DFT results

PBEsol predicts that interstitial F at the Σ5 (210)[001] STGB in CaF2-type NiSi2 (solute coverage of one atom per 1.30 nm²) (remark: not checked against measurements) has a segregation energy from an interstitial site in bulk NiSi2 (negative if bound) (most stable site) of -1.69 eV.
PBEsol gives interstitial B at the metastable form of the coincidence interface of Si-terminated NiSi2(111) with O-terminated α-quartz SiO2(0001) (solute coverage 1 atom per 0.88 nm², 7:4 coincidence cell, 19.1° rotation, SiO2 strained 2.4% and 2.4%) (remark: not checked against measurements; an idealized interface, with no sites tried inside the SiO2; the partner has distorted; the clean interface may be only metastable) a segregation energy from an interstitial site in bulk NiSi2 (negative if bound) (most stable site) of -3.25 eV.
r²SCAN gives interstitial N at the metastable form of the coincidence interface of Si-terminated NiSi2(111) with N-terminated TiN(111) (one solute atom per 0.88 nm², matched at 7:12 surface cells, rotated by 10.9°, TiN strained by -2.8% and -2.8%) (remark: not checked against measurements; an idealized interface, with no sites tried inside the TiN; the clean interface may be only metastable) a segregation energy from an interstitial site in bulk NiSi2 (negative if bound) (most stable site) of -1.77 eV.